Calculated properties

HSE06 run on Y3Zr2N4 (space group P-3m1), W_Zr, 1-in-8 replacement finished: substitution energy = 4.02 eV
r²SCAN run on Al8C3N4 (space group R-3m), P_C (6-fold site), 1-in-9 replacement finished: substitution energy = 2.31 eV
r²SCAN run on CaPd3Si2 (space group Imm2), Al_Si (site 2 of 2), 1-in-12 replacement finished: substitution energy = -0.60 eV
r2SCAN+SOC run on Hg3SSe2 (space group Cc), In_Hg (site 3 of 3), 1-in-18 replacement (remark: doubtful: it includes the strain energy of another functional's geometry) finished: substitution energy = -0.64 eV
MACE-MPA-0+D3(BJ) (machine-learned potential) run on ordered In0.5Ga0.5P0.75As0.25 (space group Fmm2), Al_Ga, 1-in-8 replacement finished: substitution energy = -0.33 eV
r²SCAN run on Pt12InSn3 (space group P4/mmm), Al_Pt (site 1 of 5), 1-in-24 replacement finished: substitution energy = -0.78 eV
LDA run on MgCd2STe2 (space group P3m1), V substituting for Cd (next to 3 S and 1 Te), 1 in 8 (remark: doubtful: it includes the strain energy of another functional's geometry) finished: substitution energy = 1.52 eV
PBEsol run on La2PdZn (space group P2_1/m), Al_Zn, 1-in-8 replacement finished: substitution energy = 0.01 eV